DFT results

formula, space group, system, theory, remark, result
interfacial Ge dangling bond (Si₂Ge back-bonds) at SiO2 on unstrained Si0.5Ge0.5(001), -, "0.9 Å into the Si0.5Ge0.5 from interface 1, total charge 0, reaction: Ge• + H2O → Ge-OH + H", RPBE, "one path at one site in one model; the released atom ends up bonded, not free; not checked against measurements", "EIS − E(DB⁰) − E(H2O, gas) 0.41 eV; energy of the transition state with respect to the neutral dangling bond plus free H2O 1.29 eV"
one Ir atom on a free-standing octahedral (1T) TiS2 monolayer missing one S atom from its upper face, -, -, HSE06+rVV10 on r2SCAN+rVV10 geometries, the same calculation in r2SCAN+rVV10 missed its lab check, "binding energy at the most stable site, relative to the free atom (positive = bound) 5.50 eV; ETS (through-sheet penetration, free atom = 0) -3.96 eV; energy relative to an adatom on the pristine sheet at its deepest site -0.54 eV; transition-state energy of through-layer migration, adatom on the pristine layer as reference 1.00 eV"
CN on (010)-oriented NiSi with a mixed Ni/Si terminating layer (crystal axes chosen so that b < a < c), -, -, RPBE//rev-vdW-DF2, the same calculation in rev-vdW-DF2 missed its lab check, formation energy w.r.t. CH4(g) + NH3(g) + H2(g) 2.62 eV
the gas-phase reaction Bi(iBu)Cl2 → BiCl2 + iBu, -, -, a collision-limit estimate on ωB97M(2)//PBE0-D3(BJ), not checked against measurements, "log10(k∞,max/s⁻¹) at 200 °C -3.8; log10(k∞,max/s⁻¹) at 300 °C 0.4; log10(k∞,max/s⁻¹) at 400 °C 3.3"
bare Au(111), -, "ordered monolayer of the phosphonic acid C4H11O3P (R-PO(OH)2 → RPO3H* + ½ H2, R = butyl), 3.43 molecules per nm², 1 per cell", BEEF-vdW on rev-vdW-DF2 geometries, this kind of calculation missed its lab check; such changes were mostly too negative; without the herringbone reconstruction, work function change upon coating -0.58 eV
"TiN (100), bare", -, "full inhibitor layer of CF3COOH (bound by CF3COOH → C2O2F3* + ½ H2), grafting density 5.6 molecules/nm², 1.78 nm² simulation cell", r2SCAN+rVV10, -, largest opening diameter after removal of the most weakly bound molecule 3.1 angstrom; fraction of surface area covered by the molecules' vdW spheres 0.94; maximum opening diameter 0.9 angstrom; mean z_top of the molecules above the surface 4.7 angstrom
PH3(ads) on clean W(110), -, "undissociated, 0.88 molecules/nm²", r2SCAN+rVV10, "at best metastable, as a reacted form is lower in r2SCAN+rVV10", E_def(surface) 0.07 eV; E_def(adsorbate) 0.03 eV; interaction energy of the strained adsorbate and surface in the distortion/interaction analysis -1.67 eV; dispersion component of the adsorption energy from the nonlocal correlation functional -0.23 eV; change in zero-point energy upon adsorption 0.08 eV; highest harmonic vibrational frequency of the adsorbate 2388 cm⁻¹
TiSi2, Fddd, "P migration by the interstitial mechanism, at rest P takes a site of Si and pushes that atom out, with a the shortest axis and c the longest, in the fastest direction, along [100], under 1 bar each of PH3 and H2, as if the solution stayed dilute and no compound formed", r2SCAN + harmonic transition-state theory, "not checked against measurements; a lower, broken-up form of the interstitial isn't counted; one saddle of the network is mostly a move of host atoms, with an assumed prefactor; an unconverged hop may be higher", log₁₀[Φ/(atoms m⁻¹ s⁻¹)] at 100 °C -9.4; log₁₀[Φ/(atoms m⁻¹ s⁻¹)] at 400 °C 4.7; log₁₀[Φ/(atoms m⁻¹ s⁻¹)] at 800 °C 11.3
low-density a-InGaZnO4 model with ρ = 4.75 g·cm⁻³, -, "In atom (bonded to 4 O at 2.05 to 2.07 Å), quenched, defect-free, sample ID 2", LAK on r2SCAN geometries, "such values missed their lab check, which had only other elements; a learned potential made the glass", C_Q(¹¹⁵In) 122 MHz
splitting of a free SiHFBr2 molecule into neutral SiHFBr and Br fragments, -, -, ωB97M-V//ωB97X-D3(BJ), not checked against measurements, 0 K bond dissociation energy 4.04 eV
gaseous MnO2, -, name: manganese dioxide, r2SCAN-D4//ωB97X-D3(BJ), not checked against measurements; the double hybrid and the other functionals disagree; a ground state's spin is unsure, adiabatic IP 10.10 eV
gas-phase NO elimination from Ir(CO)2(NO)⁻ yielding Ir(CO)2⁻, -, -, ωB97M-V//ωB97X-D3(BJ), not checked against measurements, dissociation energy (T = 0 K) 2.20 eV